Simulation summary

According to LAK on r2SCAN geometries, an O atom (bonded to 3 In; 3.79 Å from the defect) at an O vacancy with one H 3.7 Å away (charge -1; as H on metal; the missing O was bonded to 3 In; the metals nearest to the vacant site are In at 1.9 Å, In at 2.0 Å, In at 2.4 Å, In at 2.7 Å and Zn at 4.0 Å) in amorphous In-Zn-O with In:Zn = 5:1 (remark: such values missed their lab check; a learned potential made the glass; the structure isn't a minimum in HSE06; it may ionize in a larger cell; metals trap two of the electrons, and in HSE06 such forms are almost never as stable as charge +1) has a ¹⁷O NMR quadrupolar coupling parameter C_Q of 7.01 MHz.
According to harmonic transition-state theory on optB88-vdW//rev-vdW-DF2, the reaction chd* → cyclo[CH2CHCHCHCHCH]* + H* on Rh(111) precovered with 1.9 (EtCp) per nm² (1.57 nm² cell, chd: 1,3-cyclohexadiene) (remark: the same calculation in rev-vdW-DF2 missed its lab check on clean surfaces' barriers; may be too fast, as any rise to the separated fragments isn't counted) has a log10(k_f/s⁻¹) at 200 °C of 9.3, a log10(k_f/s⁻¹) at 300 °C of 10.0 and a log10(k_f/s⁻¹) at 400 °C of 10.5.